Task: estimate the r2SCAN + spin-orbit coupling result for vacancy-ordered double perovskite Rb₂SnBr₆ (#225).
Answer: undoped carriers of each sign (900 K) 9.9e+15 per cm³

Q: What does HSE06 + spin-orbit coupling give for barium magnesium bismuth antimonide (Ba₂MgBiSb) (#36)?
A: The undoped carriers of each sign (600 K) is 9.1e+15 per cm³ and the undoped carriers of each sign (900 K) is 2.8e+17 per cm³.

Q: What does HSE06 + spin-orbit coupling give for GeSe (#166)?
A: The undoped carriers of each sign (300 K) is 7.3e+17 per cm³, the undoped carriers of each sign (600 K) is 1.1e+19 per cm³ and the undoped carriers of each sign (900 K) is 3.2e+19 per cm³.

Task: estimate the HSE06 + spin-orbit coupling result for HgGaSbTe (R3m).
Answer: undoped carriers of each sign (300 K) 2.7e+17 per cm³, undoped carriers of each sign (600 K) 1.3e+18 per cm³ and undoped carriers of each sign (900 K) 3.6e+18 per cm³

Task: estimate the r2SCAN + spin-orbit coupling result for Cu₂MgSiTe₄ (#121) (remark: The undoped crystal's own electrons and holes change the coefficient by 10 μV/K or more up to 10¹⁸ per cm³ at 900 K, and the second set's often at heavier doping and lower temperature too. Those values hang on the gap, and on giving electrons and holes the same relaxation time. r2SCAN usually makes a gap too narrow. HSE06 gives these bands a gap of 1.37 eV).
Answer: undoped carriers of each sign (600 K) 9.4e+15 per cm³ and undoped carriers of each sign (900 K) 3.8e+17 per cm³

Task: estimate the r2SCAN + spin-orbit coupling result for half-Heusler LuNiBi (F-43m) (remark: The undoped crystal's own electrons and holes change the coefficient by 10 μV/K or more up to 10¹⁹ per cm³ at 300 K, up to 10²⁰ at 600 K and up to 10²⁰ at 900 K, and the second set's often at heavier doping and lower temperature too. Those values, of which some even have their sign reversed, hang on the gap, and on giving electrons and holes the same relaxation time. HSE06 gives these bands a gap of 0.09 eV).
Answer: undoped carriers of each sign (300 K) 2.3e+18 per cm³, undoped carriers of each sign (600 K) 2.2e+19 per cm³ and undoped carriers of each sign (900 K) 6.1e+19 per cm³

Q: What does HSE06 give for NaCl-type DySb?
A: The undoped carriers of each sign (300 K) is 4.3e+20 per cm³, the undoped carriers of each sign (600 K) is 4.4e+20 per cm³ and the undoped carriers of each sign (900 K) is 4.6e+20 per cm³.

Q: What does HSE06 + spin-orbit coupling give for hafnium titanium sulfide (HfTiS₄) (#10)?
A: The undoped carriers of each sign (600 K) is 4.7e+15 per cm³ and the undoped carriers of each sign (900 K) is 3.2e+17 per cm³.

Task: estimate the HSE06 + spin-orbit coupling result for Bi₄GeTe₆S (#164).
Answer: undoped carriers of each sign (300 K) 9.7e+17 per cm³, undoped carriers of each sign (600 K) 6.6e+18 per cm³ and undoped carriers of each sign (900 K) 2e+19 per cm³

Task: estimate the r2SCAN + spin-orbit coupling result for mercury cadmium zinc selenide (Hg₂Cd₂ZnSe₅) (#119) (remark: The undoped crystal's own electrons and holes change the coefficient by 10 μV/K or more up to 10¹⁹ per cm³ at 600 K and up to 10²⁰ at 900 K, and the second set's often at heavier doping and lower temperature too. Those values, of which some even have their sign reversed, hang on the gap, and on giving electrons and holes the same relaxation time. r2SCAN usually makes a gap too narrow. HSE06 gives these bands a gap of 0.68 eV).
Answer: undoped carriers of each sign (300 K) 1.8e+16 per cm³, undoped carriers of each sign (600 K) 6.7e+17 per cm³ and undoped carriers of each sign (900 K) 3.1e+18 per cm³

Task: estimate the HSE06 + spin-orbit coupling result for MgHgSe2 (P3m1).
Answer: undoped carriers of each sign (600 K) 5.6e+14 per cm³ and undoped carriers of each sign (900 K) 3.4e+16 per cm³

Q: What does r2SCAN + spin-orbit coupling give for Mg₂SnSiAs₄ (#82)?
A: The undoped carriers of each sign (900 K) is 5.4e+15 per cm³.

Task: estimate the r2SCAN + spin-orbit coupling result for silver zinc gallium selenide (AgZnGaSe₃) (#8) (remark: The undoped crystal's own electrons and holes change the coefficient by 10 μV/K or more up to 10¹⁸ per cm³ at 600 K and up to 10¹⁹ at 900 K, and the second set's often at heavier doping and lower temperature too. Those values, of which some even have their sign reversed, hang on the gap, and on giving electrons and holes the same relaxation time. r2SCAN usually makes a gap too narrow. HSE06 gives these bands a gap of 1.14 eV).
Answer: undoped carriers of each sign (600 K) 8.3e+16 per cm³ and undoped carriers of each sign (900 K) 1e+18 per cm³

Task: estimate the HSE06 + spin-orbit coupling result for cubic InN.
Answer: undoped carriers of each sign (300 K) 5e+14 per cm³, undoped carriers of each sign (600 K) 1.6e+17 per cm³ and undoped carriers of each sign (900 K) 1.4e+18 per cm³

Task: estimate the r2SCAN + spin-orbit coupling result for bismuth zinc titanium oxide (Bi₂ZnTiO₆) (#8).
Answer: undoped carriers of each sign (900 K) 1.6e+16 per cm³

Q: What does HSE06 + spin-orbit coupling give for BaYAgTe3 (Cmcm)?
A: The undoped carriers of each sign (600 K) is 6.9e+14 per cm³ and the undoped carriers of each sign (900 K) is 4.9e+16 per cm³.